First-principles data

We ran DFT (r2SCAN) on trigonal PbPuTiO<sub>6</sub> (space group No. 163) and found that its magnetisation μ<sub>0M</sub> is 0.17 T.
When the monoclinic Ce<sub>3</sub>Si<sub>2</sub>S<sub>8</sub>Br(20-1) surface (space group No. 15) (S termination above S, S and S, from the bulk band edges) is calculated with DFT (r2SCAN), the IP is 5.6 eV.
We ran r2SCAN with HSE06 band edges on a S<sub>B</sub> center in rhombohedral AgBS<sub>2</sub> (space group No. 161) (at the chemical potential limit most favorable to the defect) and found that its formation energy with the Fermi level at midgap is 1.81 eV.
When In on Mo's site in In2MoO6 (space group P42/mnm) (in the growth that favours it most) is calculated with r2SCAN with HSE06 band edges, the formation energy at the VBM for charge state +1 is 5.88 eV, the formation energy at the VBM for charge state 0 is 5.28 eV, the formation energy at the VBM for charge state -1 is 6.25 eV, the formation energy at the VBM for charge state -2 is 7.24 eV and the formation energy at the VBM for charge state -3 is 8.63 eV.